Computed values

DFT-LDA gives Cs2K2OAt2 (I4/mmm) an E_f of -1.46 eV/atom.